Computed values

intermetallic Rh5PdAl6 in #71 was studied in DFT (r2SCAN), where its absorption cross section per unit volume of a small sphere in water from 400 to 700 nm equals 22 μm²/μm³ and its absorption cross section per unit volume of a small sphere in water from 700 to 1350 nm equals 7.8 μm²/μm³.

Within DFT (r2SCAN), samarium iridium germanide (Sm2Ir3Ge5) in #72 is found to have an absorption cross section per unit volume of a small sphere in water from 400 to 700 nm of 12 μm²/μm³ and an absorption cross section per unit volume of a small sphere in water from 700 to 1350 nm of 6.5 μm²/μm³.